KLuHf2O6 in Pmm2
functional: PBE
remark: doubtful
harmonic mean of the directional hole effective masses: 1.909 m_e

Sr$_2$CaHf$_2$O$_7$ in I4mm
functional: PBE+U
harmonic mean of the directional hole effective masses: 1.392 m_e

InGaPAs in Pmn2$_1$
functional: PBE
remark: doubtful: the gap is so narrow that the bands may be inverted
harmonic mean of the directional hole effective masses: 0.057 m_e

InGa$_3$Al$_2$P$_6$ in Pm, +1.5% uniaxial strain parallel to [010]
functional: PBE
remark: doubtful
harmonic mean of the directional hole effective masses: 0.250 m_e

GaAl4BN6 in P3m1
functional: PBE
harmonic mean of the directional hole effective masses: 0.726 m_e

WMoS$_2$Se$_2$ in P3m1, +2% axial strain along [11-20] at fixed cross-section
functional: GFN1-xTB (tight binding)
harmonic mean of the directional hole effective masses: 0.644 m_e
strain energy: 3.565 meV/atom
uniaxial stress (tension positive): 3.068 GPa

W$_4$SSe$_7$ in P3m1
functional: PBE+D3(BJ)
harmonic mean of the directional hole effective masses: 0.963 m_e

Bi$_4$O$_3$S$_3$ in C2
functional: PBE+D3
harmonic mean of the directional hole effective masses: 0.470 m_e

BaSr$_2$Hf$_3$O$_9$ in P-3m1
functional: LDA+U
remark: doubtful
harmonic mean of the directional hole effective masses: 1.206 m_e

berlinite (AlPO$_4$)
functional: PBE+D3(BJ)
remark: doubtful
harmonic mean of the directional hole effective masses: 4.003 m_e

CdZnTe$_2$ in P3m1, (0001)-plane biaxial strain: -0.75%
functional: mBJ
harmonic mean of the directional hole effective masses: 0.375 m_e

Ge1 Mg1 O6 Ti2 in R3
functional: rev-vdW-DF2
harmonic mean of the directional hole effective masses: 7.001 m_e

AlTaO$_4$ in C2/m, -1.5% uniaxial strain parallel to [010]
functional: r²SCAN
harmonic mean of the directional hole effective masses: 2.625 m_e
strain energy: 2.752 meV/atom
uniaxial stress (tension positive): -4.783 GPa

Cd2ZnCl6 in C2/m, +1.6% biaxial strain in the (010) plane
functional: PBE+D3(BJ)
remark: doubtful
harmonic mean of the directional hole effective masses: 2.338 m_e

Ba$_4$GaTaO$_8$ in C2/m
functional: PBEsol
harmonic mean of the directional hole effective masses: 2.945 m_e

BaSrTi2O6 in P4mm, +3% biaxial strain in the (001) plane, other dimensions held
functional: AM05
harmonic mean of the directional hole effective masses: 1.211 m_e